| Compound | Case | Theory | Remark | Activation barrier from the adsorbed reactant [eV] |
|---|---|---|---|---|
| decomposition of surface-bound Ir(CH2CHCHCH2) to surface-bound Ir(CH2CHCCH2) and hydrogen adatom on Ir(211) | - | rev-vdW-DF2 | this method missed its lab check | 0.75 |
| the reaction NH2N* → NHN* + H* on Mo(111) | - | r2SCAN+rVV10//rev-vdW-DF2 | the same calculation in rev-vdW-DF2 missed its lab check | 0.87 |
| ligand dissociation step Ru(acac)2* → Ru(acac)* + acac* over Ru(10-15) | acac: acetylacetonate | r2SCAN+rVV10//rev-vdW-DF2 | the same calculation in rev-vdW-DF2 missed its lab check; the barrier may be too low, as DFT didn't follow the whole path | 0.38 |
| decomposition of surface-bound CH2CCCHCHC to surface-bound CHCCCHCHC and hydrogen adatom on Rh(211) | - | RPBE//rev-vdW-DF2 | - | 0.86 |
| reaction SiH2SiH2* → 2 SiH2* on Si-terminated hexagonal MoSi2(10-11) | - | optB88-vdW//rev-vdW-DF2 | the same calculation in rev-vdW-DF2 missed its lab check; the saddle has no imaginary mode on a rigid slab | 0.42 |